Calculated properties

YGaAl6N8 (P-42m), point defect Ga_Al× (site 1 of 3), 32-atom supercell, elemental reference states / PBEsol / formation energy: 1.70 eV